Simulation summary

* Ti2TcAl (Pmma), (001) surface, slab: large: DFT-r2SCAN r²SCAN adsorption energy of Cl -2.06 eV, E_ads of OH (r2SCAN) -1.90 eV, r2SCAN adsorption energy of Cl relative to that of OH -0.15 eV
* Pt8Si3S (P4/nmm): DFT-r2SCAN crystal density 13.77 g cm⁻³, formation energy with respect to competing phases 165 meV per atom, cohesive energy per atom 5.70 eV/atom, DOS at EF 0.34 per eV per atom
* ordered Sn0.5Si0.5F3 (R-3), (2-1-16) facet: r²SCAN+rVV10 surface energy σ 0.3 J m-2
* calcium palladium oxide Ca2PdO3 (Immm), (110) facet: DFT-r2SCAN surface energy σ 1.1 J m-2
* LiAl5Sb4Te2 (C2), (001) facet: r²SCAN+rVV10 surface energy σ 0.7 J m-2
* mercury aluminum sulfide Hg2Al2S5 (C2): DFT-HSE06 computed energy gap 2.7 eV
* Tl3ZnCl5 (I4/mcm), (211) surface: r²SCAN+rVV10 surface energy σ 0.3 J m-2
* intermetallic Ir3Sn7 (Im-3m): DFT-r2SCAN crystal density 11.16 g cm⁻³, formation energy with respect to competing phases 23 meV per atom, cohesive energy per atom 4.67 eV/atom, DOS at EF 0.09 per eV per atom
* Zn2Ta2NF11 (Cmmm): DFT-HSE06 magnetization M 0.0 μ_B/atom
* Ni6GeP2 (P-62m), (11-21) facet, non-spin-polarized: DFT-r2SCAN surface energy σ 1.3 J m-2
* intermetallic Sr32RhSn16 (Im-3m): DFT-r2SCAN magnetization M 0.0 μ_B/atom
* Sn(PO4)(OH)·H2O (P-1): DFT-r2SCAN magnetization M 0.0 μ_B/atom
* yttrium cobalt boride YCo4B (P6/mmm), (10-10) facet: RPBE ΔE_ads of undissociated N2 at the RPBE level -1.27 eV
* zirconium aluminum oxide Zr3AlO (Cmcm), (130) facet: DFT-r2SCAN work function Φ 3.8 eV
* Ca24PdSn3O30(O2) (P4mm): r²SCANh magnetization M 0.0 μ_B/atom
* Tl(SO4)F (C2/c): DFT-HSE06 computed energy gap 3.6 eV